Computed values

Tl2CuAlS3 in Cm, (20-3) surface by r²SCAN+rVV10 -> E_vac − E_VBM (semilocal DFT) 4.37 eV, CBM depth below vacuum (semi-local functional) 3.77 eV
Ru₂LiCsAs₂ in #99 by r²SCAN+rVV10 -> volume per atom 23.6 A^3/atom
ThOSe in P4/nmm by r2SCAN meta-GGA -> hydrogenic donor binding energy 14.77 meV, aB* of a hydrogen-like donor 19.5 Å, static dielectric constant for point-charge screening 24.7
VZnLiO₄ in #63 by r2SCAN meta-GGA -> enthalpy of formation -2.30 eV per atom